## Al3AuSc2 in P3m1
PET-MAD-S 1.6 (machine-learned potential) results
modulus of rigidity (Hill average): 53.40 GPa
E_VRH: 131.2 GPa
single-crystal elastic constant C11: 188.8 GPa
single-crystal elastic constant C12: 64.33 GPa
single-crystal elastic constant C13: 52.50 GPa
single-crystal elastic constant C33: 79.62 GPa